DFT results

isolated H⁰–O⁰ atom pair, lowest electronic state found, classical scattering, repulsive part of the potential, H projectile on a stationary O target, lab-frame energy by scalar-relativistic r2SCAN (remark: not checked against measurements) → stopping cross section due to elastic nuclear collisions at 106 eV 4.42 eV Å², stopping cross section due to elastic nuclear collisions at 319 eV 5.37 eV Å², stopping cross section due to elastic nuclear collisions at 1063 eV 4.52 eV Å²
OH-terminated amorphous Al₂O₃ (7.2 OH nm⁻²), reaction O-H* + MoCl5 → O-MoCl4* + HCl at a full inhibitor layer of (dimethylamino)trimethylsilane (bound by SiMe3(NMe2) + H* → SiC3H9* + C2H7N; 2.7 per nm²), less one molecule per cell,, 1.11 nm² surface unit cell, gas-phase pressure of 10 Pa by transition-state theory on HSE06-D3(BJ)//r2SCAN+rVV10 (remark: not checked against measurements; one patch of a glass that a learned potential made; the slab has a lower form; with estimated vibrations) → Arrhenius parameter Ea for the rate constant from the adsorbed state at 400 °C 0.01 eV, log10(k/s⁻¹) from the adsorbed state at 400 °C 13.1, common logarithm of the rate coefficient for the reverse process (per second) at 400 °C 10.8, lg of the reactive collision probability at the surface at 400 °C 0.0
rock-salt magnesium oxide, Pt_Mg, chemical potentials referenced to the elemental phases by HSE (remark: a hybrid suits this metal reservoir poorly; not checked against measurements) → formation energy ΔEf with the Fermi level at the center of the bandgap 7.20 eV, lowest-formation-energy charge state at midgap 1 e, E_f(q = +2, EF = E_VBM) 1.24 eV, E_f(q = +1, EF = E_VBM) 3.93 eV, E_f(q = 0, EF = E_VBM) 7.24 eV, E_f(q = -1, EF = E_VBM) 12.06 eV
one Pd atom on free-standing monolayer h-BN with a single B vacancy, at 2% biaxial tension by RPBE on r2SCAN+rVV10 geometries (remark: not checked against measurements; leaving the opening costs more) → activation energy for penetration of the sheet from the site where it lands 1.44 eV